Calculated properties

A surface Al atom (bonded to 3 F, and to Cl of the adsorbate; 0.4 Å above the adsorbate-free surface's top heavy atom) beside reacted HfCl4 (split into Cl3Hf (on F) and Cl (on Al)) on fluorinated α-Al₂O₃(11̄02) (8.2 nm⁻² terminal F, 8.2 nm⁻² bridging F) (coverage 0.82 per nm²) was studied in r2SCAN ΔSCF on r2SCAN+rVV10 geometries (remark: its lab check passed, but had no case like this; the surface is metastable, as it has a lower form; other products may be lower), where its aluminum 2p3/2 core-electron binding energy shift (ΔCEBE) from the same level in the substrate equals 0.50 eV, its initial-state contribution to the substrate-referenced aluminum 2p3/2 binding-energy shift equals -0.31 eV and its Al 2p3/2 core-level shift from the substrate line (final-state part only) equals 0.81 eV.